Within r²SCAN, Ti2InC (R3m) is found to have a distance between the nearest titanium and carbon atoms of 2.11 Å and a distance between the nearest titanium and indium atoms of 3.03 Å. Within r2SCAN+rVV10, monoclinic NaIn2UBr8 (P2/m, No. 10) is found to have a distance between the nearest indium and bromine atoms of 2.82 Å, a distance between the nearest uranium and bromine atoms of 2.85 Å and a distance between the nearest sodium and bromine atoms of 2.92 Å. Sr2Pt3AgIn4 (P-4m2) was studied in r²SCAN, where its distance between the nearest platinum and indium atoms equals 2.64 Å, its distance between the nearest silver and indium atoms equals 2.72 Å and its distance between the nearest strontium and platinum atoms equals 3.52 Å. VCoNi (Cmcm) was studied in r²SCAN, where its distance between the nearest vanadium and nickel atoms equals 2.40 Å and its distance between the nearest vanadium and cobalt atoms equals 2.47 Å. monoclinic BaCoNbO5 (C2/c, No. 15) was studied in r2SCAN+U, where its distance between the nearest cobalt and oxygen atoms equals 1.87 Å, its distance between the nearest niobium and oxygen atoms equals 1.96 Å and its distance between the nearest barium and oxygen atoms equals 2.64 Å. Within r²SCAN, tetragonal ScGeTaO6 (P4_2nm, No. 102) is found to have a distance between the nearest germanium and oxygen atoms of 1.89 Å, a distance between the nearest tantalum and oxygen atoms of 1.95 Å and a distance between the nearest scandium and oxygen atoms of 2.08 Å. Within r²SCAN, cubic NiRhCuAl (F-43m, No. 216) is found to have a distance between the nearest nickel and aluminum atoms of 2.51 Å, a distance between the nearest nickel and copper atoms of 2.51 Å and a distance between the nearest rhodium and copper atoms of 2.51 Å. Within r²SCAN, Fe3Rh3Ir2 (Pmmm) is found to have a distance between the nearest iron and iridium atoms of 2.59 Å, a distance between the nearest iron and rhodium atoms of 2.59 Å and a distance between nearest rhodium atoms of 2.68 Å. Within r2SCAN+rVV10, Na3InBi2 (P21/c) is found to have a distance between the nearest indium and bismuth atoms of 2.95 Å and a distance between the nearest sodium and bismuth atoms of 3.08 Å. Within r²SCAN, Ca4NiCu3 (Pmm2) is found to have a distance between the nearest nickel and copper atoms of 2.39 Å, a distance between nearest copper atoms of 2.42 Å, a distance between the nearest calcium and nickel atoms of 2.90 Å and a distance between the nearest calcium and copper atoms of 2.93 Å. La6Ru2Au (C2/m) was studied in r²SCAN, where its distance between the nearest lanthanum and ruthenium atoms equals 2.40 Å and its distance between the nearest lanthanum and gold atoms equals 3.06 Å. monoclinic SrOs2O8 (C2/m, No. 12) was studied in r2SCAN+rVV10, where its distance between the nearest osmium and oxygen atoms equals 1.73 Å and its distance between the nearest strontium and oxygen atoms equals 2.47 Å. tetragonal Ca5Au2Zn (I4/mcm, No. 140) was studied in r²SCAN, where its distance between nearest gold atoms equals 2.92 Å, its distance between the nearest calcium and gold atoms equals 3.07 Å and its distance between the nearest calcium and zinc atoms equals 3.35 Å. Within r2SCAN+rVV10, monoclinic Pb(XeF2)3(AsF6)2 (C2/m, No. 12) is found to have a distance between the nearest arsenic and fluorine atoms of 1.71 Å, a distance between the nearest xenon and fluorine atoms of 2.01 Å and a distance between the nearest lead and fluorine atoms of 2.47 Å. Within r2SCAN+rVV10, trigonal LiTlZrBr6 (P-31c, No. 163) is found to have a distance between the nearest zirconium and bromine atoms of 2.64 Å, a distance between the nearest lithium and bromine atoms of 2.71 Å and a distance between the nearest thallium and bromine atoms of 3.24 Å. Ti3Nb2In2 (C2/m) was studied in r²SCAN, where its distance between nearest niobium atoms equals 2.84 Å, its distance between the nearest titanium and niobium atoms equals 2.84 Å, its distance between nearest titanium atoms equals 2.84 Å and its distance between the nearest titanium and indium atoms equals 2.89 Å.